Computed values

At the CCSD(T)//PBE0-D3(BJ) level, the gas-phase reaction TeH(NMe2) → TeH2 + MeN=CH2 (remark: not checked against measurements) shows a heat of reaction at 298 K (ΔH, negative if exothermic) of 38.8 kJ mol⁻¹.
According to ωB97M-V//PBE0-D3(BJ), the gas-phase reaction Ga(OMe)3 + HF → GaF(OMe)2 + MeOH (remark: not checked against measurements) has a heat of reaction at 298 K (ΔH, negative if exothermic) of -28.4 kJ mol⁻¹, a Δ_rG (298 K, 1 bar) of -33 kJ mol⁻¹, a Δ_rG (500 K, 1 bar) of -38 kJ mol⁻¹ and a Δ_rG (700 K, 1 bar) of -43 kJ mol⁻¹.
At the ωB97M-V//ωB97X-D3(BJ) level, the vapor-phase ligand metathesis of ZrF₄ with SiH₂Cl₂ giving ZrClF₃ and SiH₂ClF (remark: not checked against measurements) shows a heat of reaction ΔH at 298 K of -20.6 kJ mol⁻¹, a molar Gibbs energy change on reaction at 100 °C and a pressure of 1 bar of -26.6 kJ mol⁻¹, a molar Gibbs energy change on reaction at 200 °C and a pressure of 1 bar of -28.1 kJ mol⁻¹, a molar Gibbs energy change on reaction at 300 °C and a pressure of 1 bar of -29.5 kJ mol⁻¹ and a molar Gibbs energy change on reaction at 400 °C and a pressure of 1 bar of -30.8 kJ mol⁻¹.
According to PW6B95-D3(BJ)//ωB97X-D3(BJ), the gas-phase protolysis RhCp(CO)2 + HCOOH → Rh(HCOO)(CO)2 + CpH (remark: the same calculation in ωB97M-V missed its lab check on transition metals' reaction enthalpies) has a heat of reaction ΔH at 298 K of 70.4 kJ mol⁻¹.
According to r²SCAN-D4//PBE0-D3(BJ), the gas-phase reaction YCp3 + NH3 → YCp2(NH2) + CpH (remark: not checked against measurements) has a heat of reaction at 298 K (ΔH, negative if exothermic) of 83.1 kJ mol⁻¹.
At the ωB97M-V//PBE0-D3(BJ) level, the gas-phase reaction ZrMe4 + H2O → ZrMe3(OH) + CH4 (remark: not checked against measurements) shows a heat of reaction at 298 K (ΔH, negative if exothermic) of -189.0 kJ mol⁻¹, a Δ_rG (298 K, 1 bar) of -192 kJ mol⁻¹, a Δ_rG (500 K, 1 bar) of -193 kJ mol⁻¹ and a Δ_rG (700 K, 1 bar) of -195 kJ mol⁻¹.
According to PBE0-D3(BJ)//ωB97X-D3(BJ), the abstraction reaction WO₂Cl₂ + CH₃ → WO₂Cl + CH₃Cl in the gas phase (remark: the same calculation in ωB97M-V missed its lab check on transition metals' reaction enthalpies; strong spin-orbit coupling is left out) has a heat of reaction ΔH at 298 K of 93.9 kJ mol⁻¹.
At the r²SCAN-D4//PBE0-D3(BJ) level, the gas-phase reaction CF3C(O)CCOH → OHCCCO + CF3 (remark: not checked against measurements) shows a ΔH_rxn at 298 K of 249.8 kJ mol⁻¹.
At the r²SCAN-D4//ωB97X-D3(BJ) level, the protolytic ligand substitution of IrF₆(g) with CH₃CH(CH₃)OH(g) that produces Ir(CH₃CH(CH₃)O)F₅(g) and releases HF(g) (remark: the same calculation in ωB97M-V missed its lab check on transition metals' reaction enthalpies; strong spin-orbit coupling is left out) shows a heat of reaction ΔH at 298 K of -62.8 kJ mol⁻¹.
At the optB88-vdW//PBE0-D3(BJ) level, the gas-phase reaction CH3CH(CH3)NCHCH3 → CH3CHNCHCH3 + CH3 (remark: not checked against measurements) shows a ΔH_rxn at 298 K of 294.7 kJ mol⁻¹.
At the PW6B95-D3(BJ)//ωB97X-D3(BJ) level, the gas-phase silylation SiH3N(CH3)2 + SiH4 → CH3N(CH3)SiH2SiH3 + H2 (remark: not checked against measurements) shows a heat of reaction ΔH at 298 K of 14.1 kJ mol⁻¹.
According to CCSD(T)//PBE0-D3(BJ), the gas-phase reaction LaBr3 + NH3 → LaBr2(NH2) + HBr (remark: not checked against measurements) has a heat of reaction at 298 K (ΔH, negative if exothermic) of 119.5 kJ mol⁻¹.
At the PBE0-D3(BJ) level, the gas-phase reaction AlCl3 + H2O → AlCl2(OH) + HCl (remark: not checked against measurements) shows a heat of reaction at 298 K (ΔH, negative if exothermic) of 20.0 kJ mol⁻¹ and a reaction entropy ΔS_r (298 K, 1 bar) of 8 J/(mol K).
According to PW6B95-D3(BJ)//ωB97X-D3(BJ), the gas-phase reaction HfCl4 + cyclo[NHSiH2NHSiH2] → Hf(NHSiH2NHSiH2Cl)Cl3 (second reactant: a molecular model of a silazane ring of two Si; surface modeled: silicon nitride) (remark: not checked against measurements; the new group bends back onto the metal, which a surface may not allow; a structure keeps a stray imaginary mode) has a heat of reaction ΔH at 298 K of -98.6 kJ mol⁻¹.
According to PW6B95-D3(BJ)//ωB97X-D3(BJ), the gas-phase silylation Ir(acac)(CO)2 + SiH2Cl2 → Ir(SiHCl2)(CO)2 + Hacac (Hacac: acetylacetone (enol), acac: acetylacetonate) (remark: not checked against measurements) has a heat of reaction ΔH at 298 K of 100.6 kJ mol⁻¹.
At the optB88-vdW//PBE0-D3(BJ) level, the gas-phase reaction Zn(C2H5)F → ZnHF + C2H4 (remark: not checked against measurements) shows a ΔH_rxn at 298 K of 100.0 kJ mol⁻¹.